Computed values

crystal & space group & system & theory & result \\
\hline
KSe3Cl & R3m & - & GGA-PBEsol & min. optical phonon freq. at Γ (imag. as negative) -27.03 1/cm \\
ordered Ge0.125Si0.875 & P-4m2, No. 115 & -2% isotropic strain within the (001) plane & PET-MAD-S 1.6 (machine-learned potential) & min. optical phonon freq. at Γ (imag. as negative) 107.6 1/cm \\
rock salt CTa & Fm-3m, No. 225 & -1% isotropic strain within the (001) plane & PET-OMat-S (machine-learned potential) & min. optical phonon freq. at Γ (imag. as negative) 502.8 1/cm \\
MgSnN2 & P-6m2 & - & PET-OMat-S (machine-learned potential) & min. optical phonon freq. at Γ (imag. as negative) 203.5 1/cm \\
CuInO2 & P6_3/mmc, No. 194 & - & revPBE & min. optical phonon freq. at Γ (imag. as negative) 33.28 1/cm \\
Se2W & - & sheet & PET-MAD-S 1.6 (machine-learned potential) & min. optical phonon freq. at Γ (imag. as negative) 161.8 1/cm \\
alpha-Ti & P63/mmc & -2.4% biaxial strain in the (0001) plane, other dimensions held & EAM (force field) & min. optical phonon freq. at Γ (imag. as negative) 119.5 1/cm \\
ordered Mg0.5Zn0.5O & P3m1, No. 156 & -0.75% isotropic strain within the (0001) plane & GGA-PBEsol & min. optical phonon freq. at Γ (imag. as negative) 128.4 1/cm; orientationally averaged electronic relative permittivity εr,∞ 3.787; mean long-wavelength refractive index 1.946 \\